{"formula": "W(CO)6 adsorbed on clean cubic TaN(100) (distorted)", "case": "undissociated, 0.65 molecules/nm²", "xc": "r²SCAN+rVV10", "remark": "a lower magnetic state wasn't used; the thin slab distorts; the surface is metastable, as it has a lower form", "shortest C(adsorbate)-Ta(surface) bond length [Å]": 2.05, "shortest O(adsorbate)-Ta(surface) bond length [Å]": 2.11, "largest change in W-C bond length on adsorption [Å]": 0.226, "largest change in C-O bond length on adsorption [Å]": 0.136}